Simulation summary

Task: estimate the r²SCAN result for Li₂YSiN₃ in C2/m.
Answer: formation energy -1.20 eV/atom

Task: estimate the r²SCAN result for PrNi₂As₂ in P4/nmm.
Answer: formation energy -0.89 eV/atom

Task: estimate the r2SCAN+rVV10 result for alpha-germanium(II) telluride in R3m.
Answer: formation energy -0.04 eV/atom
In experiments on GeTe (R3m), the formation enthalpy is -33.5 kJ/mol.

Task: estimate the r²SCAN result for Li2SnTeO6 in C2.
Answer: formation energy -1.73 eV/atom

Task: estimate the r²SCAN result for delafossite CuCoO2 in R-3m.
Answer: formation energy -1.11 eV/atom

Task: estimate the PBE result for CaMo₂P₂ in I4/mmm.
Answer: formation energy -0.60 eV/atom

Q: What does r²SCAN give for Zn5O2(PO4)2 in P21/c?
A: The formation energy is -1.91 eV/atom.

Task: estimate the r²SCAN result for AgI in F-43m.
Answer: formation energy -0.31 eV/atom
In the lab, AgI (F-43m) shows a formation enthalpy of -14.91 kcal/mol (zinc blende (γ)).

Task: estimate the r2SCAN+D4 result for PbFCl-type lanthanum sulfofluoride.
Answer: formation energy -3.50 eV/atom

Task: estimate the PBE result for Ni3Pt2Be2 in I4/mmm.
Answer: formation energy -0.28 eV/atom

Q: What does r2SCAN+rVV10 give for NbReO₆ in P2₁?
A: The formation energy is -2.21 eV/atom.

Task: estimate the r²SCAN result for SmPdAu₂ in Pmn2₁.
Answer: formation energy -0.79 eV/atom

Task: estimate the r²SCAN result for Ca₂YO₂(PO₄) in Cmc2₁.
Answer: formation energy -3.29 eV/atom

Q: What does r²SCAN give for LiBaPd in P4/nmm?
A: The formation energy is -0.40 eV/atom.

Task: estimate the r2SCAN+rVV10 result for AgSb2Te4 in R-3m.
Answer: formation energy -0.11 eV/atom

Task: estimate the PBE result for ScZr2W6 in P-3m1.
Answer: formation energy -0.08 eV/atom

Q: What does r²SCAN give for Ba2LaNbO6 in P21/c?
A: The formation energy is -3.30 eV/atom.

Task: estimate the r2SCAN+rVV10 result for cubic indium monoarsenide in F4̄3m.
Answer: formation energy -0.36 eV/atom
In experiments on it, the formation enthalpy is -57.7 kJ/mol (ZnS type, 298 K).

Task: estimate the r²SCAN result for Rb₂NbVO₆ in Pmc2₁.
Answer: formation energy -2.58 eV/atom

Q: What does PBE give for MgBeSi in P6₃/mmc?
A: The formation energy is 0.01 eV/atom.

Task: estimate the r²SCAN result for La₂Ru₂Al in P2₁/c.
Answer: formation energy -0.46 eV/atom

Q: What does PBE give for BaLu9 in P-6m2?
A: The formation energy is 0.08 eV/atom.

Q: What does r²SCAN give for BaHo₂BeO₅ in P4/mbm?
A: The formation energy is -3.31 eV/atom.

Task: estimate the r²SCAN result for CaSnN2 in R-3m.
Answer: formation energy -0.60 eV/atom